Formula  Symmetry  Functional  Remark  WMoSi4–WTiSi4 mixing energy (C2/m endmembers as reference) [meV atom⁻¹]
Mo1 Si8 Ti1 W2  P-1  GGA-PBEsol  doubtful: it includes the strain energy of another functional's geometry  -1.661